DFT results

DFT-HSE06 run on monoclinic ordered PbS₀.₅Se₀.₂₅Te₀.₂₅ (C2/m, monoclinic) finished: computed band gap E_g = 0.9 eV
M05 run on Li2ScO6I (R-3), at 8 GPa finished: computed band gap E_g = 6.0 eV
PBE0 run on orthorhombic Rb₂PdSe₂ (Immm, orthorhombic) finished: computed band gap E_g = 2.5 eV
DD-r²SCANH run on orthorhombic Ba₂SrO₃ (Immm, orthorhombic), uniaxial strain ε = +3% along [010] finished: computed band gap E_g = 4.8 eV
DD-r²SCANH run on monoclinic TaBiO₅ (C2/c, monoclinic) finished: computed band gap E_g = 3.8 eV
vdW-DF-cx run on CuAl2-type In2Cu (I4/mcm), +4.5% shear strain between [001] and [100] finished: computed band gap E_g = 0.0 eV
DD-RSH-CAM run on CdBe6S7 (R3m) finished: computed band gap E_g = 3.1 eV
DFT (LDA) run on tetragonal Mg₂PtSn (P4/mmm, tetragonal) finished: computed band gap E_g = 0.0 eV
DFT-HSE06 run on hexagonal Ca₄Ta₂O₉ (P6₃/m, hexagonal) finished: computed band gap E_g = 6.1 eV
DFT-HSE06 run on orthorhombic TaNbMn (Ima2, orthorhombic) finished: computed band gap E_g = 0.0 eV
LAK run on wurtzite-derived Mg2SbN3 (Cmc21), -2.4% uniaxial strain along [001], other dimensions held finished: computed band gap E_g = 2.4 eV
DFT-HSE06 run on monoclinic Cu₃NCl₂I (Pm, monoclinic) finished: computed band gap E_g = 0.0 eV